Calculated properties

Calculations on ScVO3 (space group R-3, #148) with r2SCAN+U yield a mean V spin magnetic moment including the spin polarization it induces of 2 Bohr magnetons. Calculations on Cs2RbTiF6 (space group P-1, #2) with r2SCAN+U yield a mean Ti spin magnetic moment including the spin polarization it induces of 1 Bohr magnetons. Calculations on Na2LiCrH6 (space group Fm-3m, #225) with r2SCAN yield a mean Cr spin magnetic moment including the spin polarization it induces of 3 Bohr magnetons. Calculations on Cs2KMnCl6 (space group I4/mmm, #139) with r2SCAN+U+rVV10 yield a mean Mn spin magnetic moment including the spin polarization it induces of 4 Bohr magnetons. Calculations on LaZnFeSnO6 (space group Pc, #7) with r2SCAN+U yield a mean Fe spin magnetic moment including the spin polarization it induces of 5 Bohr magnetons. Calculations on MnZrNbO6 (space group P42nm, #102) with r2SCAN+U yield a mean Mn spin magnetic moment including the spin polarization it induces of 4 Bohr magnetons. Calculations on NiPt6Sb (space group Fmmm, #69) with r2SCAN yield a mean Ni spin magnetic moment including the spin polarization it induces of 1.24 Bohr magnetons. Calculations on TiNbO4 (space group P-1) with r2SCAN+U yield a mean Ti spin magnetic moment including the spin polarization it induces of 1 Bohr magnetons. Calculations on ZnMnGeO4 (space group Pnma, #62) with r2SCAN+U yield a mean Mn spin magnetic moment including the spin polarization it induces of 5 Bohr magnetons. With r2SCAN+U+rVV10, we obtain for KMnInBr4 (space group P21/m) a mean Mn spin magnetic moment including the spin polarization it induces of 5 Bohr magnetons. Calculations on SrCuZn(PO4)2 (space group P-1) with r2SCAN+U yield a mean Cu spin magnetic moment including the spin polarization it induces of 1 Bohr magnetons. With r2SCAN+U, we obtain for tavorite-type V(PO4)F a mean V spin magnetic moment including the spin polarization it induces of 1 Bohr magnetons. With r2SCAN, we obtain for BaPd2O4 (space group I41/a) a mean Pd spin magnetic moment including the spin polarization it induces of 0.99 Bohr magnetons. With r2SCAN, we obtain for NiAs-type CoS a mean Co spin magnetic moment including the spin polarization it induces of 1.29 Bohr magnetons. With r2SCAN, we obtain for TaFeGe (space group P4/nmm, #129) a mean Fe spin magnetic moment including the spin polarization it induces of 2.69 Bohr magnetons. With r2SCAN+U+rVV10, we obtain for CuN4H12I4 (space group C2/m, #12) a mean Cu spin magnetic moment including the spin polarization it induces of 1 Bohr magnetons. Calculations on h-ErMnO3 with r2SCAN+U yield a mean Mn spin magnetic moment including the spin polarization it induces of 4 Bohr magnetons. With r2SCAN+U, we obtain for CoAuF5 (space group C2/c, #15) a mean Co spin magnetic moment including the spin polarization it induces of 3 Bohr magnetons. With r2SCAN+U, we obtain for LiMnPO4 (space group Pnma) a mean Mn spin magnetic moment including the spin polarization it induces of 5 Bohr magnetons. Calculations on Li2CoGeS4 (space group Pc, #7) with r2SCAN yield a mean Co spin magnetic moment including the spin polarization it induces of 3 Bohr magnetons. Calculations on Cs3OsF7 (space group P4/mbm) with r2SCAN yield a mean Os spin magnetic moment including the spin polarization it induces of 2 Bohr magnetons. With r2SCAN+U, we obtain for K3V2MoO8 (space group P-3m1) a mean Mo spin magnetic moment including the spin polarization it induces of 3 Bohr magnetons. Calculations on Ba3Fe3TaSi2O14 (space group P321) with r2SCAN+U yield a mean Fe spin magnetic moment including the spin polarization it induces of 5 Bohr magnetons. Calculations on RbEu2Br5 (space group I4/mcm, #140) with r2SCAN+U yield a mean Eu spin magnetic moment including the spin polarization it induces of 6.97 Bohr magnetons.